Calculated properties

PET-OMat-S (machine-learned potential) run on orthorhombic MnNiCl4 (manganese nickel chloride) (No. 65), strained +1.5% in shear between [001] and [010] finished: E_strained − E_unstrained = 0.305 meV atom⁻¹, shear stress σs = 0.312 GPa
DFT (PBEsol) run on AgGaTeSe (Pm) finished: crystallographic density Dx = 7.187 g/cc, nearest-neighbor distance averaged over all atoms = 2.653 Å, lattice parameter a = 4.078 Å, lattice constant b = 3.986 Å, cell parameter along the c axis = 10.92 Å, conventional unit cell angle β = 90.45 deg
DFT (PBEsol) run on tetragonal CsN2 (cesium nitride) (No. 139) finished: lattice parameter a = 4.549 Å, cell parameter along the c axis = 7.196 Å, crystallographic density Dx = 3.589 g/cc, nearest-neighbor distance averaged over all atoms = 1.784 Å
PET-MAD-S 1.6 (machine-learned potential) run on monoclinic Ru-Cu-Al compound RuCuAl4 (No. 11), under uniaxial strain of +3% in the [001] direction finished: V/N = 16 Å³/atom